* zinc-blende ZnSe in F-43m, Sb on Zn's site: hybrid DFT (HSE06) distance from the Sb atom to its nearest neighbour, Se (charge +2) 2.62 Å, displacement of the Sb atom from the lattice site (charge +2) 0.02 Å, distance from the Sb atom to its nearest neighbour, Se (charge +1) 2.66 Å, displacement of the Sb atom from the lattice site (charge +1) 0.29 Å, distance from the Sb atom to its nearest neighbour, Se (charge 0) 2.67 Å, displacement of the Sb atom from the lattice site (charge 0) 0.90 Å
* As2Se3 in C2/m, Sb on Se's site, on the 4i site with 3 As neighbours at a mean 2.58 Å: r2SCAN+rVV10 distance from the Sb atom to its nearest neighbour, Se (charge +3) 2.60 Å, displacement of the Sb atom from the lattice site (charge +3) 1.72 Å, distance from the Sb atom to its nearest neighbour, Se (charge +1) 2.57 Å, displacement of the Sb atom from the lattice site (charge +1) 0.84 Å, distance from the Sb atom to its nearest neighbour, As (charge -1) 2.70 Å, displacement of the Sb atom from the lattice site (charge -1) 0.33 Å
* Sb_Mo point defect in suspended monolayer 2H-MoSe$_2$: hybrid DFT (HSE06) (remark: such sites, shapes and spins missed their lab check) distance from the Sb atom to its nearest neighbour, Se (charge +1) 2.64 Å, Bader charge of the Sb atom (charge +1) 1.23 e, net spin moment (charge 0) 1 μB, distance from the Sb atom to its nearest neighbour, Se (charge 0) 2.62 Å, Bader charge of the Sb atom (charge 0) 1.25 e, net spin moment (charge -1) 0.0 μB